At the DFT-PBEsol level, Ag2PdSnF8 (space group P-1) shows a lowest optical phonon frequency at Γ (imaginary shown as negative) of 43.77 cm⁻¹. At the DFT-PBEsol level, SrPtO3 (space group Cmcm) shows a lowest optical phonon frequency at Γ (imaginary shown as negative) of 103.4 cm⁻¹. At the DFT-PBEsol level, Pt6Cu5Al (space group Cmmm) shows a lowest optical phonon frequency at Γ (imaginary shown as negative) of 74.10 cm⁻¹. At the DFT-PBEsol level, Ag2BiSbSe4 (space group Imma) shows a lowest optical phonon frequency at Γ (imaginary shown as negative) of 30.23 cm⁻¹. At the DFT-PBEsol level, HfIrCuAl (space group F-43m) shows a lowest optical phonon frequency at Γ (imaginary shown as negative) of 99.96 cm⁻¹. According to DFT-PBEsol, Hf5Rh4Cu (space group P4/mmm) has a lowest optical phonon frequency at Γ (imaginary shown as negative) of 40.98 cm⁻¹. At the DFT-PBEsol level, CrFe2Rh3 (space group Cmmm) (remark: doubtful) shows a lowest optical phonon frequency at Γ (imaginary shown as negative) of 110.9 cm⁻¹. At the DFT-PBEsol level, TiSnS4 (space group P2_1/c) shows a lowest optical phonon frequency at Γ (imaginary shown as negative) of 61.27 cm⁻¹. According to DFT-r2SCAN, Ti2HgBr4 (space group C2/m) has a lowest optical phonon frequency at Γ (imaginary shown as negative) of 10.02 cm⁻¹. At the PET-OMat-S+D3(BJ) (machine-learned potential) level, Sn2TeSe6 (space group C2/m) shows a lowest optical phonon frequency at Γ (imaginary shown as negative) of 41.33 cm⁻¹. At the DFT-PBEsol level, InNiGe (space group F-43m) shows a lowest optical phonon frequency at Γ (imaginary shown as negative) of 150.2 cm⁻¹. According to PET-MAD-S 1.6 (machine-learned potential), RaAg2SiSe4 (space group I222) (remark: doubtful: it relaxed to a cell whose proportions differ from the given one's by over 8%) has a lowest optical phonon frequency at Γ (imaginary shown as negative) of 35.18 cm⁻¹.